First-principles data

crystal, symmetry, method, result
LaZn2Al, Amm2, r2SCAN, imaginary dielectric function ε_2 (interband only) at 3 eV 13; imaginary dielectric function ε_2 (interband only) at 5 eV 6.8
Pt4AlSi3, Pm, r2SCAN, imaginary dielectric function ε_2 (interband only) at 3 eV 18; imaginary dielectric function ε_2 (interband only) at 5 eV 11
monoclinic MgSc2Nb3N6, C2/m, r2SCAN, imaginary dielectric function ε_2 (interband only) at 3 eV 6.7; imaginary dielectric function ε_2 (interband only) at 5 eV 4.9
trigonal CuAg8, P-31m, r2SCAN, imaginary dielectric function ε_2 (interband only) at 3 eV 1.5; imaginary dielectric function ε_2 (interband only) at 5 eV 4.0
orthorhombic La3GaGe, Pmmn, r2SCAN, imaginary dielectric function ε_2 (interband only) at 3 eV 9.8; imaginary dielectric function ε_2 (interband only) at 5 eV 8.8
V4CrRu3, Pmmm, r2SCAN, imaginary dielectric function ε_2 (interband only) at 0.5 eV 62; imaginary dielectric function ε_2 (interband only) at 0.75 eV 41; imaginary dielectric function ε_2 (interband only) at 1 eV 30; imaginary dielectric function ε_2 (interband only) at 1.25 eV 30; imaginary dielectric function ε_2 (interband only) at 1.5 eV 29; imaginary dielectric function ε_2 (interband only) at 2 eV 37
tetragonal cerium dicarbide, I4/mmm, r2SCAN, imaginary dielectric function ε_2 (interband only) at 0.5 eV 55; imaginary dielectric function ε_2 (interband only) at 0.75 eV 62; imaginary dielectric function ε_2 (interband only) at 1 eV 34; imaginary dielectric function ε_2 (interband only) at 1.25 eV 23; imaginary dielectric function ε_2 (interband only) at 1.5 eV 11; imaginary dielectric function ε_2 (interband only) at 2 eV 7.4
cubic YScAgIn, F-43m, r2SCAN, imaginary dielectric function ε_2 (interband only) at 0.5 eV 62; imaginary dielectric function ε_2 (interband only) at 0.75 eV 36; imaginary dielectric function ε_2 (interband only) at 1 eV 20; imaginary dielectric function ε_2 (interband only) at 1.25 eV 18; imaginary dielectric function ε_2 (interband only) at 1.5 eV 23; imaginary dielectric function ε_2 (interband only) at 2 eV 13
cubic LiPdGa2, Fm-3m, r2SCAN, imaginary dielectric function ε_2 (interband only) at 0.5 eV 48; imaginary dielectric function ε_2 (interband only) at 0.75 eV 20; imaginary dielectric function ε_2 (interband only) at 1 eV 16; imaginary dielectric function ε_2 (interband only) at 1.25 eV 13; imaginary dielectric function ε_2 (interband only) at 1.5 eV 13; imaginary dielectric function ε_2 (interband only) at 2 eV 15
rhombohedral LaZr4S8, R-3m, r2SCAN, imaginary dielectric function ε_2 (interband only) at 3 eV 5.8; imaginary dielectric function ε_2 (interband only) at 5 eV 5.5
Y2NiZnC, P4/mmm, r2SCAN, imaginary dielectric function ε_2 (interband only) at 0.5 eV 83; imaginary dielectric function ε_2 (interband only) at 0.75 eV 31; imaginary dielectric function ε_2 (interband only) at 1 eV 14; imaginary dielectric function ε_2 (interband only) at 1.25 eV 11; imaginary dielectric function ε_2 (interband only) at 1.5 eV 12; imaginary dielectric function ε_2 (interband only) at 2 eV 15
rhombohedral Sc2AsTe, R-3m, r2SCAN, imaginary dielectric function ε_2 (interband only) at 3 eV 8.8; imaginary dielectric function ε_2 (interband only) at 5 eV 9.6